crystal; case; method; remark; result
clean Ru(0001); "(ethylcyclopentadienyl)(pyrrolyl)ruthenium adsorbed on a full inhibitor layer of acetic acid (bound by AcOH → C2H3O2* + ½ H2; 7.6 per nm²), 1.57 nm² surface unit cell"; optB88-vdW//r2SCAN+rVV10; not checked against measurements; molecular adsorption energy (negative if bound) -0.70 eV
amorphous InGaZnO4 quenched at 270 K/ps; "O atom (bonded to 1 In and 2 Ga; 1.79 Å from the defect) at interstitial H (charge +1; as a hydroxyl; nearest metals Ga at 2.4 Å, Ga at 2.6 Å, In at 2.7 Å, In at 2.8 Å and Ga at 2.9 Å)"; LAK on r2SCAN geometries; "such values missed their lab check; a learned potential made the glass"; quadrupole coupling C_Q of ¹⁷O 4.55 MHz
amorphous SiO2 with 1.4 free OH per nm²; one impact of a neutral 25 eV H atom, incident along the normal, aimed at a point 0.1 Å from the highest Si atom, on a line that passes 1.28 Å from O at the top and 1.96 Å from H 0.1 Å above the top, slab at 0 K, depths below the host's highest atom, negative above it; r2SCAN molecular dynamics; "the pseudopotentials make the closest collision's repulsion too low; one trajectory, not a mean; a learned potential made the glass"; "kinetic energy of the slab (at 5.7 fs) 2.65 eV; kinetic energy of the slab (at 6.8 fs) 2.72 eV; kinetic energy of the slab (at 7.7 fs) 2.50 eV; kinetic energy of the slab (at 8.7 fs) 2.20 eV; kinetic energy of the slab (at 9.7 fs) 1.89 eV; kinetic energy of the slab (at 50 fs) 1.27 eV"
monoclinic (P21/c) Hf0.5Zr0.5O2 with Mg on 3.12% of the cation sites and compensating vacancies on 1.56% of the O sites; clamped to the polar phase's (001) plane at +1% biaxial strain, in its own lowest orientation, one quasi-random Zr16Hf15MgO63 cell; DFT (r2SCAN); not checked against measurements; "mean static permittivity (at fixed strain) 19.4; static permittivity normal to the film (at fixed strain, with its long axis along the film's normal and its twofold axis in the film's plane) 16.3; mean optical permittivity 4.66; lowest principal static permittivity (at fixed strain) 16.0; middle principal static permittivity (at fixed strain) 21.0; highest principal static permittivity (at fixed strain) 21.2"